First-principles data

crystal; system; functional; remark; result
H-H bond scission in adsorbed H2 to give 2 H* on Ru(0001) precovered by 11.8 O nm⁻²; slab area 1.02 × 10⁻¹⁴ cm² per cell; harmonic transition-state theory on RPBE//rev-vdW-DF2; a stray imaginary mode, so a lower structure may lie near; "log10 k_f(200 °C) in s⁻¹ 5.2; log10 k_f(300 °C) in s⁻¹ 6.0; log10 k_f(400 °C) in s⁻¹ 6.5"
an isolated pair of neutral C and P atoms; lowest electronic state found, the interaction energy over the bare nuclei's repulsion; scalar-relativistic r2SCAN; not checked against measurements; "φ(r = 0.7 Å) 0.0519; φ(r = 0.8 Å) 0.0380; φ(r = 0.9 Å) 0.0252; φ(r = 1 Å) 0.0146; φ(r = 1.1 Å) 0.00662; φ(r = 1.2 Å) 0.00101"